Calculated properties

According to LAK on r2SCAN geometries, the nearest metal to an H on metal at interstitial H (charge -1) in InGaZnO4 (amorphous) (remark: such values missed their lab check, which had only other elements; a learned potential made the glass; some sites include a lasting rearrangement of the glass; most sites probably have a lower form) has an unsigned ¹¹⁵In QCC (C_Q), avg. of 16 In sites of 221 MHz, a minimum magnitude of the ¹¹⁵In quadrupolar coupling constant C_Q over 16 In sites of 111 MHz, a maximum magnitude of the ¹¹⁵In quadrupolar coupling constant C_Q over 16 In sites of 415 MHz, a spread (1 s.d.) in the absolute value of the nuclear quadrupole coupling constant C_Q of ¹¹⁵In among 16 sites where the atom is indium of 86 MHz, a size of the quadrupole coupling C_Q of ¹¹⁵In (mean over the 8 sites where it's bonded to 4 O and 1 H) of 245 MHz and a size of the quadrupole coupling C_Q of ¹¹⁵In (mean over the 8 sites where it's bonded to 5 O and 1 H) of 197 MHz.
According to RPBE, a single Ir adatom at a B step (with a triangular microfacet) of Co(0001) (remark: the adatom is metastable, as it's lower once it enters or rearranges the surface) has a nearest-neighbor Co distance at the step foot of 2.47 Å, a Bader atomic charge at the step foot of -0.56 e and a Hirshfeld spin moment, absolute value, at the step's foot of 1.23 μB.
At the HSE06 on r2SCAN geometries level, a Zn atom (bonded to 5 O; to 4 O without the defect; 2.34 Å from the defect) at interstitial H (charge +1; as a hydroxyl; nearest metals Zn at 2.3 Å, In at 2.5 Å, Zn at 2.7 Å, Zn at 2.7 Å and Zn at 2.8 Å) in a-In-Zn-O (cation ratio In:Zn = 1:3) (remark: such values missed their lab check; a learned potential made the glass; includes a lasting rearrangement of the glass) shows a ⁶⁷Zn quadrupole coupling constant (C_Q) of -12.6 MHz.
At the PBEsol + Boltzmann transport with electron-phonon scattering level, rock salt LaTe (remark: the same calculation in r2SCAN missed its lab check; without dispersion, so weakly bound layers or chains may lie too far apart) shows a resistivity due to electron-phonon scattering at 295 K of 22.8 uOhm cm and an EMFP at 295 K (ρλ product / phonon-limited resistivity) of 5.99 nm.
According to LAK on r2SCAN geometries, an H atom (neighbours Zn at 1.72 Å (which has 4 O), In at 2.38 Å (5 O); nearest O at 2.33 and 2.63 Å) with the most spin in its sphere at interstitial H (charge 0; as H on metal; nearest metals Zn at 1.7 Å, In at 2.4 Å, Zn at 3.0 Å, In at 3.2 Å and Zn at 3.2 Å) in In-Ga-Zn oxide (amorphous, 4:2:3 metal atomic ratio) (remark: a learned potential made the glass; the structure isn't a minimum in HSE06; this form is never the stable one in HSE06) has an integrated s spin density within the atom's PAW sphere of 0.219 electrons.
According to LAK on r2SCAN geometries, an In atom (bonded to 5 O; 3.23 Å from the defect) at an O vacancy holding two H (charge +2; as one H on metal and a hydroxyl; the missing O was bonded to 1 In, 1 Ga and 1 Zn; nearest metals Zn at 1.7 Å, Ga at 2.0 Å, In at 2.8 Å, Zn at 3.3 Å and Zn at 3.3 Å) in In-Ga-Zn oxide (amorphous, 5:1:6 metal atomic ratio) (remark: such values missed their lab check, which had only other elements; a learned potential made the glass) has a ¹¹⁵In C_Q of 186 MHz.
At the r2SCAN on r2SCAN+rVV10 geometries level, intact adsorbed ZrCl4 on clean m-HfO2(-111) (0.76 nm⁻² coverage) (remark: partly dissociated, with a bond stretched by over 18%) shows an adsorbate-induced vacuum level shift relative to the adsorbate-free surface of 0.79 eV.
According to LC-ωPBE-D3(BJ)/SMD//B3LYP-D4, the rupture by the aqueous HF2⁻ anion of the silicon-silicon bond in the Si(OSiH3)(SiH3)2-SiH3 cluster used to model silicon covered by its native oxide (with 3 extra water molecules treated explicitly, 1 mol L⁻¹ etchant, direct pathway involving no adduct) (remark: this method missed its lab check; the change with temperature is unreliable; B3LYP-D4 and ωB97M-V disagree, so the saddle may be misplaced; a lower path may exist) has a log10 of the per-bond transition state theory rate in s⁻¹ at 80 °C in 1 M etchant of -6.5.